DFT results

Be4La2YScO10 (P1) / revTPSS (remark: doubtful) / electron band mass 2.14 m_e
CsRb3Ga4S8 (C2) / r2SCAN (remark: doubtful) / electron band mass 0.33 m_e
3R-MoSSe (R3m), sheet, 1 layer / LDA / electron band mass 0.54 m_e
Hf4Sn2SiGeO16 (P-4m2) / r2SCAN / electron band mass 0.51 m_e
Sn3S5Se (Cm) / PBE+D3(BJ) (remark: doubtful) / electron band mass 0.37 m_e
WCr2Si6 (C222) / r2SCAN (remark: doubtful) / electron band mass 0.81 m_e
NaBi4O6I (P6/mmm) / PBE / electron band mass 0.34 m_e
As2SeS2 (Cm) / PBE+D3(BJ) / electron band mass 0.33 m_e
NaNCO (Cm) / optB88-vdW / electron band mass 0.63 m_e
Mo4S5TeSe2 (Pm) / r2SCAN (remark: doubtful) / electron band mass 0.82 m_e
A-type yttrium oxide (P-3m1) / PBEsol / electron band mass 0.78 m_e
Mg2GeSiO6 (R3) / WC / electron band mass 0.39 m_e
CsRbAl2As2O7 (Imm2) / PBEsol / electron band mass 1.17 m_e
Ba2SrZr2SnO9 (P3m1) / PBE / electron band mass 0.83 m_e
YScInN3 (Imm2) / PBEsol / electron band mass 0.38 m_e
α-KH2N / r2SCAN / electron band mass 0.46 m_e